Simulation summary

r2SCAN predicts that Sc₄Mg₉N₃ (No. 166) has a shear modulus of elasticity of 40 GPa and an E-modulus of 98 GPa.
r2SCAN+rVV10 gives NaSbTeO₆ (No. 150) a shear modulus of elasticity of 61 GPa and an E-modulus of 158 GPa.
r2SCAN gives pyrochlore La2Hf2O7 (Fd-3m) a shear modulus of elasticity of 95 GPa and an E-modulus of 241 GPa.
r2SCAN gives Y₅SbTe₄ (No. 139) a shear modulus of elasticity of 26 GPa and an E-modulus of 68 GPa.
r2SCAN gives Ti₃VB₆ (No. 38) a shear modulus of elasticity of 245 GPa and an E-modulus of 558 GPa.
PBEsol gives V₃GaB₈ (No. 187) a shear modulus of elasticity of 148 GPa and an E-modulus of 364 GPa.
r2SCAN predicts that Ni₆Zr₇S₁₄ (No. 143) has a shear modulus of elasticity of 55 GPa and an E-modulus of 141 GPa.
r2SCAN+rVV10 gives half-Heusler TaIrSn a shear modulus of elasticity of 85 GPa and an E-modulus of 224 GPa.
r2SCAN predicts that V₃Co₂PN (No. 123) has a shear modulus of elasticity of 89 GPa and an E-modulus of 234 GPa.
r2SCAN+rVV10 predicts that PbHg₃Ti₄O₁₂ (No. 148) has a shear modulus of elasticity of 76 GPa and an E-modulus of 198 GPa.
r2SCAN+rVV10 predicts that PtSnS₃ (No. 148) has a shear modulus of elasticity of 19 GPa and an E-modulus of 48 GPa.
r2SCAN gives Nb₃N₄ (No. 221) a shear modulus of elasticity of 193 GPa and an E-modulus of 480 GPa.
r2SCAN+rVV10 predicts that MgGa₂SnAs₄ (No. 82) has a shear modulus of elasticity of 34 GPa and an E-modulus of 86 GPa.
r2SCAN predicts that NaZnSnSb (No. 19) has a shear modulus of elasticity of 24 GPa and an E-modulus of 60 GPa.
r2SCAN gives YGeSiH₄BrF₂ (No. 10) a shear modulus of elasticity of 8 GPa and an E-modulus of 20 GPa.
PBEsol gives ThNiCuSi2 (I-4m2) a shear modulus of elasticity of 83 GPa and an E-modulus of 211 GPa.
r2SCAN gives Pb4MgSeS4 (I4/m) a shear modulus of elasticity of 25 GPa and an E-modulus of 64 GPa.
r2SCAN+U predicts that AlCrMoO6 (P42nm) has a shear modulus of elasticity of 121 GPa and an E-modulus of 309 GPa.
r2SCAN gives Hf2NbAl (Cmcm) a shear modulus of elasticity of 51 GPa and an E-modulus of 136 GPa.
r2SCAN+rVV10 predicts that Ta₂Fe₂SnTe (No. 115) has a shear modulus of elasticity of 96 GPa and an E-modulus of 247 GPa.
PBEsol gives Mg₂Ni₂H₃ (No. 65) a shear modulus of elasticity of 55 GPa and an E-modulus of 143 GPa.
r2SCAN+D4 predicts that ZrTe₃ (No. 11) has a shear modulus of elasticity of 17 GPa and an E-modulus of 43 GPa.
r2SCAN+rVV10 gives CsIn₃Sb₂Te₂ (No. 119) a shear modulus of elasticity of 16 GPa and an E-modulus of 41 GPa.
r2SCAN predicts that Ni₂MnO₃ (No. 164) has a shear modulus of elasticity of 86 GPa and an E-modulus of 225 GPa.